With r2SCAN, we obtain for FeRh5 [Cmmm] a bare plasma frequency ω$_{pl}$ of 4.13 eV, an rms electron group velocity at E$_F$ of 2.97 ×10⁵ m/s, a resistivity–mean free path product (ρλ) of 9.59 ×10⁻¹⁶ Ω m², a smallest principal plasma frequency of 3.77 eV, a ħω_p (max) of 4.50 eV and a resistivity–mean free path product along the best axis of 8.23 ×10⁻¹⁶ Ω m². Calculations on TiCsI$_3$ [C2/c] with r2SCAN+U+rVV10 yield a pressure coefficient of the band gap dE_g/dP of -100 meV/GPa, a calculated ∂E$_g$/∂(ln V) of 1.56 eV, a calculated derivative of the smallest direct gap with respect to ln V of 1.23 eV, a log-log slope of magnetic moment versus volume of 0.13 and a bulk modulus B of 15.6 GPa. With r2SCAN, we obtain for Ga$_7$PdY$_2$ [P4mm] a shortest Ga–Ga distance of 2.40 Å, a distance between the nearest palladium and gallium atoms of 2.41 Å and a distance between the nearest yttrium and gallium atoms of 3.13 Å. Calculations on La2NiSi [R3m] with r2SCAN yield an unscreened free-electron (Drude) plasma energy of 0.82 eV, a minimum unscreened plasma energy over polarizations of 0.69 eV, a ħω of the lowest plasmon of 12.59 eV, an α$_s$ (opaque sample) of 50 %, a visible light transmission (VLT) through a 10 nm film of 28 % and a hyperbolic bandwidth of 0.00 eV. With r2SCAN, we obtain for La2YAu2 [P4/mbm] a mean La Bader volume of 24.4 Å^3, a mean Y Bader volume of 25.7 Å^3 and a mean Au Bader volume of 33.3 Å^3. With r2SCAN, we obtain for Na[B(OH)3][B3O3F2(OH)2] [P-1] a m$_h$* (7° from a) of 7.2 m_0, a hole effective mass m$_h$* at 15° from [010] of 17 m_0 and a hole eff. mass (16° from ab-plane normal) of 37 m_0. With r2SCAN, we obtain for Ga$_3$Fr [I$\bar{4}$m2] a bulk modulus of 34 GPa. Calculations on V$_2$HoK$_3$O$_8$ [P$\bar{3}$m1] with r2SCAN shifted to the HSE06 gap yield a static refractive index n(0) of 1.82, an electronic contribution to the dielectric constant of 3.33, a n at 589 nm of 1.86, a static electronic birefringence of 0.072, a birefringence Δn at 589 nm of 0.076 and a V$_d$ of 29. Calculations on V$_4$LaCa$_3$O$_{12}$ [Pm] with r2SCAN+U yield an O 2p PDOS per atom integrated over occupied states of 5.0 and a centre of gravity of the occupied O 2p states with respect to the Fermi energy of -4.48 eV. With r2SCAN, we obtain for GaLi$_3$SiO$_5$ [Pna2$_1$] a shear modulus G of 52.3 GPa, a Young modulus of 131 GPa, a Poisson ratio (ν) of 0.25, a mass density of 3.26 g/cc, a bulk modulus B of 88.7 GPa and a universal anisotropic index of 0.06. With r2SCAN, we obtain for Ba2Gd2O5 [P4mm] an E(VB) − E(VB−1) in the spin channel of the valence-band maximum of 0.00 eV. Calculations on CeCsCl$_5$ [C2/c] with r2SCAN+rVV10 yield a calculated VBM–CBM gap of 1.67 eV. Calculations on Sc3Mg8 [R-3m] with r2SCAN yield a bare plasma frequency ω$_{pl}$ of 2.93 eV, an rms electron group velocity at E$_F$ of 3.69 ×10⁵ m/s, a resistivity–mean free path product (ρλ) of 22.8 ×10⁻¹⁶ Ω m², a smallest principal plasma frequency of 2.90 eV, a ħω_p (max) of 3.00 eV and a resistivity–mean free path product along the best axis of 22.3 ×10⁻¹⁶ Ω m². With r2SCAN+rVV10, we obtain for Cs$_3$I$_2$F [Cmcm] a ΔE$_{hull}$ of 40 meV/atom, an energy of cohesion of 3.16 eV per atom, a mass density of 4.19 g/cc and a spin-orbit-corrected formation energy per atom of -2.127 eV per atom. Calculations on MoY$_2$Ba$_3$O$_9$ [P$\bar{3}$m1] with r2SCAN yield a Pugh's ratio B/G of 1.82, a longitudinal wave speed c$_L$ of 6.17 km s⁻¹, a shear wave velocity of 3.47 km s⁻¹, an average elastic wave velocity v$_m$ of 3.86 km s⁻¹, a T$_{Debye}$ of 461 K and a minimum phonon thermal conductivity of 1.2 W/m-K. Calculations on TaZr$_3$Y$_3$N$_8$ [R$\bar{3}$m] with HSE06 yield a calculated VBM–CBM gap of 0.00 eV.